Formula & Space group & Case & Theory & Remark & Result \\
\hline
gas-phase dissociation Te(OH)(OtBu) → Te(OtBu) + OH & - & - & CCSD(T)//ωB97X-D3(BJ) & not checked against measurements & BDE(0 K) 2.91 eV \\
the gas-phase silylation TaI5 + Si2Cl6 → Ta(SiCl3)I4 + SiCl3I & - & - & r²SCAN-D4//ωB97X-D3(BJ) & not checked against measurements; an atom bridges the metal and another atom in the product & enthalpy change from reactants to products at 298 K 38.9 kJ mol⁻¹ \\
bixbyite In₂O₃ & - & silicon at the indium position next to molybdenum at the indium position (SiIn–MoIn), charge +2, spin 1, on the In site with 6 O at a mean 2.19 Å and the In site with 6 O at a mean 2.19 Å, about C1 symmetry, nucleus: O with 1 Mo at 1.92 Å and 2 In at 2.14 to 2.17 Å, 1.92 Å from the atom with the most spin & DD-PBE0 on HSE06 geometries & - & ¹⁷O isotropic hyperfine coupling constant -0.01 MHz; ¹⁷O dipolar hyperfine coupling T (A∥ = a_iso + 2T) -4.99 MHz; e²qQ/h for ¹⁷O 4.82 MHz; ∫(ρ↑ − ρ↓) dV over the atom's Voronoi cell 0.064 electrons \\
Si2CN4 & Aea2 & Nb on Si's site, with the pure elements as reservoirs & HSE06 & a hybrid suits this metal reservoir poorly; not checked against measurements & formation energy with the Fermi level at midgap 2.30 eV; stable charge state q at midgap EF 0.00 e; formation energy in the +1 charge state with the Fermi level at the valence band maximum -0.35 eV; formation energy in the 0 charge state with the Fermi level at the valence band maximum 2.30 eV; formation energy in the -1 charge state with the Fermi level at the valence band maximum 6.35 eV; formation energy in the -2 charge state with the Fermi level at the valence band maximum 11.44 eV \\
a-InGaZnO (In:Ga:Zn = 1:1:2) & - & In atom (bonded to 5 O; 2.66 Å from the defect) at interstitial H (charge +1; as a hydroxyl; nearest metals Zn at 2.5 Å, Zn at 2.5 Å, In at 2.7 Å, In at 2.7 Å and In at 2.7 Å) & LAK on r²SCAN geometries & such values missed their lab check, which had only other elements; a learned potential made the glass; includes a lasting rearrangement of the glass & ¹¹⁵In NMR quadrupolar coupling parameter C_Q -246 MHz \\
SiO₂ on a 4H-SiC(11̄00) substrate & - & C atom (bonded to 4 Si at 1.85 to 2.14 Å; 3.0 Å from the defect's centre; 3.8 Å into the 4H-SiC from the interface) at a C vacancy (charge -2; 5.6 Å into the 4H-SiC from the interface) in a stack & HSE06 ΔSCF & atoms' shifts narrowly missed their lab check; one small model of the interface & C 1s binding energy shift with respect to the same atom without the defect -1.47 eV \\
atomic H adsorbed on Al-terminated RuAl(100) precovered with 2.5 acac per nm² & - & 1.61 nm² cell, acac: acetylacetonate & optB88-vdW//rev-vdW-DF2 & the same calculation in rev-vdW-DF2 missed its lab check on clean surfaces; the clean surface's cell may differ in width & coverage-induced change in adsorption energy from the clean surface (positive if weaker) -0.08 eV \\
hexagonal La2O3 & P-3m1 & Si on La's site next to Sr on La's site, charge 0, atom: Si with 4 O at 1.65 to 1.67 Å, part of the defect & r2SCAN & - & QTAIM atomic charge of Si in the ground state 3.15 e \\
ScAl₇N₈ & Cm & silver interstitial (Agᵢ), chemically ordered alloy & G0W0@r²SCAN + r²SCAN relaxation energies & a lower state may be missing; not converged with the cell's size; less sure for a partly filled d or f shell; the host's gap may be too narrow; not checked against measurements & charge-state transition level (+/-) referenced to the VBM 4.82 eV \\
bare θ-TaN(0001), ending in Ta & - & ordered monolayer of the carboxylic acid C7H6O2 (R-COOH → RCOO* + ½ H2, R = phenyl), 3.36 molecules per nm², 1 per cell & r²SCAN+rVV10 on rev-vdW-DF2 geometries & not checked against measurements; the uncoated surface has a lower, rebuilt form; a carboxylate has bent over, and binds through its carbon too & energy of reaction per attached molecule starting from the unfunctionalised substrate and the gas (negative if downhill) -3.92 eV \\
Mo & Im3̄m & lanthanum diffusion by exchange with a vacancy, on the Mo sublattice, in a pair with one Mo vacancy & r2SCAN & - & Bader atomic charge of lanthanum in the transition-state configuration 0.56 e; m_La at the TS 0 μB; relaxation volume at the saddle point 4.0 Å3; shortest La–Mo separation in the transition-state geometry 2.75 angstrom \\
bare InP(110) slab & - & etch step HF(g) → F (on 1 In) + H (on 1 P) (HF splitting its H-F bond, starting over In and P), in-plane cell area of 1.47 nm² & RPBE//r²SCAN+rVV10 & not checked against measurements & energy of adsorption before reaction (negative = favourable) -0.32 eV; product energy relative to the separated reactants -0.42 eV; lowest-energy-product ΔE for the same dissociation, from separated reactants, bonding may differ from the equation -0.58 eV \\
hydroxylated wurtzite ZnO(0001) (5.6 bridging OH/nm²) & - & surface Zn atom (bonded to 3 O, and to O of the adsorbate; 1.5 Å below the adsorbate-free surface's top heavy atom) beside the adsorbed product of the step O-ZnMe* + H2O → O-Zn(OH)* + CH4 (earlier: ZnMe2 binds at O-H and loses Me as CH4), at a coverage of 0.92/nm² & r²SCAN ΔSCF on r²SCAN+rVV10 geometries & its lab check passed, but had no case like this; the slab has an unscreened polarization field; the product may have lower forms & final-state term of ΔEB(Zn 2p3/2) relative to the substrate peak 0.08 eV \\
the reaction N2H4* → NH2NH* + H* on Ru(0001) precovered with 5.9 Cl per nm² & - & 1.02 nm² cell & harmonic transition-state theory on rev-vdW-DF2 & this method missed its lab check on clean surfaces' barriers; any barrier to entering the layer is left out & log10(sr) at 300 °C, with sr the reactive sticking coefficient without blocking by the layer 0.0 \\
Ge(100)(2×1) with two Br atoms per dimer (one on each Ge) & - & etch step (*Ge)2(*GeBr)GeBr + F2(g) → (*Ge)2GeBrF + *GeBrF (F2 breaking the Ge-Ge dimer bond), in-plane cell area of 1.28 nm² & rev-vdW-DF2//r²SCAN+rVV10 & not checked against measurements & energy of adsorption before reaction (negative = favourable) -0.27 eV; product energy relative to the separated reactants -5.30 eV; reaction energy from separated reactants to product at the most favorable site found -5.96 eV \\
interstitial N at the coincidence interface of RuAl(110) with O-terminated α-quartz SiO₂(0001) & - & solute coverage 1 atom per 1.26 nm², 10:6 coincidence cell, 0° rotation, SiO₂ strained 1.1% and -1% & r2SCAN & not checked against measurements; an idealized interface, with no sites tried inside the SiO2; the partner has distorted; may not be fully relaxed; the host has moments that may be an artifact; the interface was relaxed in a higher electronic state & segregation energy at the most stable site, relative to an interstitial site in bulk RuAl (negative = favourable) -1.53 eV \\